HfAlC [P-1] by r²SCAN → total magnetic moment per atom 0.00 Bohr magnetons per atom
K3FeMo2O9 [Cmcm] by r²SCAN → density 3.16 g/cm^3, energy relative to competing phases 81 meV/atom, cohesive energy Ec 5.03 eV atom⁻¹
Zn2Nb2Te5 [No. 1] by r2SCAN+rVV10 → density 6.62 g/cm^3, energy relative to competing phases 67 meV/atom, cohesive energy Ec 3.75 eV atom⁻¹, N(EF) 0.18 per eV per atom
Mn2VTe5 [No. 5] by r2SCAN+rVV10 → volume 26.9 Å³ per atom
YNbF6 [No. 12] by r²SCAN → calculated direct band gap 1.52 eV
SrW5Ge3 [Pmma] by r²SCAN → density 12.02 g/cm^3, energy relative to competing phases 130 meV/atom, cohesive energy Ec 5.98 eV atom⁻¹, N(EF) 0.40 per eV per atom
SrMnO2 [P3m1] by r2SCAN+U → E_form -2.39 eV atom⁻¹
NiPd2Cd [No. 123], (212) face by GGA-PBEsol → workfunction 4.70 eV
Ga3Bi5 [Pmn21] by r2SCAN+rVV10 → density 8.02 g/cm^3, energy relative to competing phases 25 meV/atom, cohesive energy Ec 2.70 eV atom⁻¹, N(EF) 0.05 per eV per atom
IrSb2O5 [No. 15] by r2SCAN+rVV10 → total magnetic moment per atom 0.00 Bohr magnetons per atom
V5Mn2Zn3 [No. 51], spin polarisation off by r²SCAN → density 7.34 g/cm^3, cohesive energy Ec 3.47 eV atom⁻¹, N(EF) 0.538 per eV per atom
TcMn2Os [P4/mmm], (110) surface by r²SCAN → surface energy 2.63 J m⁻²
CrGa4Ge [No. 140] by r²SCAN → total magnetic moment per atom 0.00 Bohr magnetons per atom
arsenic selenide [No. 12] by r²SCAN → density 5.02 g/cm^3, energy relative to competing phases 30 meV/atom, cohesive energy Ec 2.77 eV atom⁻¹; vs observed: As2Se3 (amorphous): density 4.55 g/cm³; As2Se3 (phase not stated): cohesive energy 2.93 eV per atom (heats of formation)
Na3V2Mn2H12 [No. 81] by r2SCAN+rVV10 → E_form -0.12 eV atom⁻¹
Ta3O4N [No. 165] by r²SCAN → density 10.86 g/cm^3, energy relative to competing phases 48 meV/atom, cohesive energy Ec 7.48 eV atom⁻¹, N(EF) 0.01 per eV per atom
K8LiV4Mn3H24 [No. 221] by r2SCAN+rVV10 → E_form -0.25 eV atom⁻¹
Zr2Co2In [No. 127], (111) face by r²SCAN → surface energy 1.88 J m⁻²
Zr3Co3GaGe2 [No. 189] by r²SCAN → highest magnetic moment on any atom 1.52 μ_B, μ0M 0.00 T, magnitude of the spin polarisation P at the Fermi energy 0.00 %, ferromagnetic stabilization energy relative to the lowest competing magnetic order -24 meV per magnetic atom
NdHfAl2 [No. 63] by r²SCAN → density 6.76 g/cm^3, energy relative to competing phases 131 meV/atom, N(EF) 0.74 per eV per atom
Sc2TiN3 [No. 139], (001) face by r²SCAN → surface energy 1.29 J m⁻²
KNaAg2Te2 [No. 12] by r2SCAN+rVV10 → E_form -0.64 eV atom⁻¹
CuFeSc2O5 [Pna21] by r2SCAN+U → volume 11.5 Å³ per atom
Fe3PS6 [No. 8] by r2SCAN+rVV10 → highest magnetic moment on any atom 3.48 μ_B, μ0M 0.28 T
Na2CdSiO4 [I-42m] by r²SCAN → density 3.85 g/cm^3, energy relative to competing phases 46 meV/atom, cohesive energy Ec 4.59 eV atom⁻¹
In2WSe4 [No. 62], spin polarisation off by r2SCAN+rVV10 → volume 30.2 Å³ per atom
AlGe5Bi2 [No. 25] by r2SCAN+rVV10 → E_form 0.06 eV atom⁻¹
LiGd4H3Cl8 [No. 6] by r²SCAN → compression modulus 29 GPa
YRhZnSi [P4/nmm] by r²SCAN → density 6.05 g/cm^3, energy relative to competing phases 234 meV/atom, cohesive energy Ec 4.61 eV atom⁻¹, N(EF) 0.38 per eV per atom
VPdSi [Pnma], double counting: fixed, bands: r2scan, kelvin: 600 by r2SCAN+DMFT at 600 K with a fixed double counting → spectral weight on magnetic ions normalised to the total at the poorer edge of the DMFT energy gap, assigned 0 if there is no gap or a broad band sets it 0.00 %
NaLiCuOF2 [No. 139] by r²SCAN → total magnetic moment per atom 0.00 Bohr magnetons per atom
TiNb2O4 [No. 12] by r2SCAN+U → volume 12.0 Å³ per atom